Calculated properties

tellurium dioxide (No. 62) by DFT (r2SCAN) -> net moment 0.00 μB per atom
Sn$_3$InNiSr (No. 63) by DFT (r2SCAN) -> net moment 0.00 μB per atom
ZrGaS$_3$ (No. 160) by r²SCAN+rVV10 -> net moment 0.00 μB per atom
KNaN$_6$ (No. 125) by DFT (r2SCAN) -> net moment 0.00 μB per atom
Ag6ZnGa (Fm-3m) by DFT (PBEsol) -> net moment 0.00 μB per atom
Re3Ru (Imm2) by DFT (r2SCAN) -> net moment 0.00 μB per atom
RuTmGe (No. 62) by DFT (r2SCAN) (remark: 4f moments left out) -> net moment 0.00 μB per atom
GaBa$_2$Ge$_3$F$_2$ (No. 115) by DFT (PBEsol) -> net moment 0.00 μB per atom
Pt$_2$Mg$_2$LiSb$_2$ (No. 115) by DFT (r2SCAN) -> net moment 0.00 μB per atom
rock-salt sodium iodide by DFT (r2SCAN) -> net moment 0.00 μB per atom
Be$_2$LiBS$_4$ (No. 121) by DFT (r2SCAN) -> net moment 0.00 μB per atom
SnBe$_2$F$_6$ (No. 5) by r²SCAN+rVV10 -> net moment 0.00 μB per atom